When InAsS (space group Pnma) is calculated with rev-vdW-DF2, the energy of formation is -0.34 eV/atom.
When Sn2Ba3 (space group P4_32_12) is calculated with HSE06, the theoretical least direct gap is 0.92 eV.
We ran ensemble Monte Carlo (on r2SCAN's valleys corrected by HSE06) on CuPt-ordered AlGaAs2 and found that its mean velocity of electrons over their first 50 nm at 100 kV/cm is 3.90 10⁷ cm/s and its drift velocity of electrons at 100 kV/cm is 1.01 10⁷ cm/s.
We ran rev-vdW-DF2 on Th2BI2 (space group R-3m) and found that its net moment is 0.00 μB/atom.
We ran Boltzmann equation in r2SCAN on SrZnO2 (space group Pnma) and found that its share of the lattice thermal conductivity that is tunnelling between modes at 300 K by the Boltzmann equation in r2SCAN is 6.30 %, its ratio of the best direction's lattice thermal conductivity to the worst's at 300 K by the Boltzmann equation in r2SCAN is 1.66, its lattice thermal conductivity in its worst direction at 300 K by the Boltzmann equation in r2SCAN is 3.90 W/(m K), its mean width of the phonons, as a share of their frequency, at 300 K by the Boltzmann equation in r2SCAN is 2.70 % and its mean lattice thermal conductivity in r2SCAN at 300 K is 5.22 W/(m K).
When the (111) surface of AlAsO3 (space group Pnma) is calculated with r2SCAN+rVV10, the surface energy is 0.58 J/m2.
We ran r2SCAN on the (104) surface of TiNb4Mo3 (space group P4/mmm) and found that its work function is 4.59 eV.
When SnIrTm (space group P-62m) is calculated with r2SCAN (remark: 4f moments left out), the net moment is 0.00 μB/atom.
When (CH7N4)2(C3H2N8) (space group P21) is calculated with r2SCAN, the density is 1.50 g/cm³, the energy above competing phases is 174 meV/atom and the cohesive energy is 4.15 eV/atom.
When strontium disilicide (space group P6/mmm) is calculated with r2SCAN, the spin polarisation of the current, negative for the minority spin is 0.00 %, the lowest plasma frequency of any direction is 3.30 eV, the highest plasma frequency of any direction is 6.89 eV, the resistivity times mean free path is 10.8 10⁻¹⁶ Ω m², the resistivity times mean free path, along the best axis is 8.1 10⁻¹⁶ Ω m² and the resistivity times mean free path, along the worst axis is 31.1 10⁻¹⁶ Ω m².
We ran r2SCAN on NbSc2 (space group C2/m) and found that its bulk modulus is 81 GPa.
When the (20-21) surface of ScIrGe (space group P-62m) is calculated with r2SCAN, the surface energy is 1.79 J/m2.